First-principles data

quadruple perovskite SrCu3Fe4O12 (Im-3) / r2SCAN meta-GGA / net magnetic moment 0.65 μB/atom
orthorhombic In<sub>6</sub>Li<sub>2</sub>Na (Immm) / r2SCAN meta-GGA / net magnetic moment 0.00 μB/atom
rhombohedral WLiO<sub>3</sub> (R3c) / r2SCAN+rVV10 / net magnetic moment 0.00 μB/atom
cubic Mg<sub>32</sub>Si<sub>15</sub>B (Im-3m) / r2SCANh / net magnetic moment 0.00 μB/atom
Li3Rh2Ga (P-3m1) / r2SCAN meta-GGA / net magnetic moment 0.00 μB/atom
rhombohedral NiGeB<sub>2</sub>O<sub>6</sub> (R-3) / r2SCAN+U+rVV10 (remark: the magnetic order is undecided) / net magnetic moment 0.20 μB/atom
hexagonal Mo<sub>3</sub>NaS<sub>3</sub> (P6<sub>3</sub>/m) / r2SCAN meta-GGA / net magnetic moment 0.00 μB/atom
rhombohedral AlLu<sub>3</sub>O<sub>6</sub> (R-3) / HSE06 hybrid DFT / net magnetic moment 0.00 μB/atom
orthorhombic ZnTi<sub>3</sub>B<sub>4</sub> (Pmmm) / r2SCAN meta-GGA / net magnetic moment 0.00 μB/atom
orthorhombic GaPtTm (Pnma) / r2SCAN meta-GGA (remark: 4f moments left out) / net magnetic moment 0.00 μB/atom
cubic Nb<sub>6</sub>TaSb (Pm-3) / DFT (PBEsol) / net magnetic moment 0.00 μB/atom
orthorhombic PdCd<sub>24</sub>Hg<sub>7</sub>Te<sub>32</sub> (Cmm2) / r2SCAN+rVV10 (remark: the magnetic order is undecided) / net magnetic moment 0.03 μB/atom
Sr3InP3 (Pnma) / r2SCAN+rVV10 / net magnetic moment 0.00 μB/atom
W3B2 (P4/mbm) / DFT-LDA / net magnetic moment 0.00 μB/atom
cubic SnCa<sub>2</sub>O<sub>4</sub> (Fd-3m) / HSE06 hybrid DFT / net magnetic moment 0.00 μB/atom
orthorhombic BiYbLi (Pnma) / r2SCAN+rVV10 / net magnetic moment 0.00 μB/atom